Simulation summary

Within HSE06+D3, CSe2 (P42/mnm) (at 2 GPa) is found to have a (V − V0)/V0 of -25.89 %.

Within HSE06+D3, B2Cl3I3 (P-6) (at 0.5 GPa) is found to have a (V − V0)/V0 of -10.84 %.

Within r2SCAN, Co2AgCuAl6 (P3m1) (at 3 GPa) is found to have a (V − V0)/V0 of -2.224 %.

Within r2SCAN, rhombohedral PdCu (R-3m) (at 9 GPa) is found to have a (V − V0)/V0 of -4.502 %.

Ti2Ag5 (R-3m) (at 12 GPa) was studied in r2SCAN, where its (V − V0)/V0 equals -8.594 %.

La2NiVO6 (R-3) (at 4.5 GPa) was studied in r2SCAN, where its (V − V0)/V0 equals -2.360 %.

Within HSE06, trigonal InAl5SbAs5 (P3m1) (at 4 GPa) is found to have a (V − V0)/V0 of -5.112 %.

Within r2SCAN, rhombohedral V4TiC5 (R-3m) (at 1.5 GPa) is found to have a (V − V0)/V0 of -0.480 %.

CrGeAl2 (I4/mmm) (at 5 GPa) was studied in PBEsol, where its (V − V0)/V0 equals -4.147 %.

Within r²SCAN+D3(BJ), triclinic C8H12O4 (P-1) (at 2 GPa) (remark: doubtful: two programs disagree under rVV10) is found to have a (V − V0)/V0 of -8.497 %.

Within r2SCAN, hexagonal V4InAlC2 (P-6m2) (at 3 GPa) is found to have a (V − V0)/V0 of -1.630 %.

Within r2SCAN, Ta5Nb3Mn4In4 (I4mm) (at 2.5 GPa) is found to have a (V − V0)/V0 of -1.462 %.

Mo2Re2S3Te5 (P3m1) (at 1 GPa) was studied in r²SCAN+rVV10, where its (V − V0)/V0 equals -2.560 %.

rhombohedral La4Ti3O12 (R-3) (at 12 GPa) was studied in HSE06, where its (V − V0)/V0 equals -6.190 %.

Within r2SCAN, tetragonal Sc6AlN7 (I4/mmm) (at 4.5 GPa) is found to have a (V − V0)/V0 of -1.991 %.

Within r²SCAN+D3(BJ), orthorhombic oxygen difluoride (OF2) (Pnma) (at 4 GPa) (remark: doubtful: the pseudopotential, basis or grid may have caused an error) is found to have a (V − V0)/V0 of -16.99 %.